Computed values

When B-site Cu in cubic BN (1 of 27 replaced) is calculated with r²SCAN+rVV10, the total magnetization of the cell is 2 μ_B and the maximum local spin moment is 0.631 μ_B.
We ran DFT-PBEsol on S substituting for Br (next to 1 Pd) in Cs2PdHgBr6 (space group I4/mmm) (1 in 24) and found that its total magnetization of the cell is 1 μ_B and its maximum local spin moment is 0.485 μ_B.
We ran mBEEF on Bi substituting for Ca in CaMnC2O6 (space group R-3) (1 in 4) and found that its total magnetization of the cell is 21 μ_B and its maximum local spin moment is 4.607 μ_B.
When germanium-site vanadium in α-GeTe (space group R3m, #160) (1/16 substitution) is calculated with DFT (r2SCAN), the total magnetization of the cell is 3 μ_B and the maximum local spin moment is 2.748 μ_B.
When the point defect Cd_Ga in NiGaAlO4 (space group Imma, #74) (1/4 substitution) is calculated with DFT-PBEsol (remark: not the ground state), the total magnetization of the cell is 7 μ_B and the maximum local spin moment is 1.444 μ_B.
We ran r²SCAN+rVV10 on the point defect Te_I in ZrI3 (space group P63/mcm, #193) (16.7% Te doping) (remark: doubtful: the moment doesn't fit the electron count, so bands are partly filled on this k-mesh) and found that its total magnetization of the cell is 0.500 μ_B and its maximum local spin moment is 0.151 μ_B.
When B substituting for Zn in Sr3ZnPtO6 (space group R-3c) (1 in 4) is calculated with Hartree-Fock, the total magnetization of the cell is 1 μ_B and the maximum local spin moment is 0.443 μ_B.
When the neutral point defect H_i in PtNi6Ge (space group P-6m2, #187) (24-atom supercell) is calculated with DFT (LDA) (remark: doubtful), the total magnetization of the cell is 0.952 μ_B.
When the point defect Cl_S in KN2O2SF5 (space group P21/m, #11) (1/4 substitution) is calculated with r²SCAN+rVV10, the total magnetization of the cell is 1 μ_B and the maximum local spin moment is 0.382 μ_B.
We ran DFT (LDA) on the point defect Bi_Ca in CaF2 (space group Fm-3m, #225) (1/16 substitution) and found that its total magnetization of the cell is 1 μ_B and its maximum local spin moment is 0.312 μ_B.
When the neutral point defect V_Ga in GaN (space group P42/mnm, #136) (32-atom supercell) is calculated with SOGGA11, the total magnetization of the cell is 3 μ_B and the maximum local spin moment is 0.476 μ_B.
When the point defect Pt_Ag (10-fold site) in SrAgO2 (space group C2/m, #12) (1/6 substitution) is calculated with DFT-PBEsol, the total magnetization of the cell is 0.991 μ_B and the maximum local spin moment is 0.414 μ_B.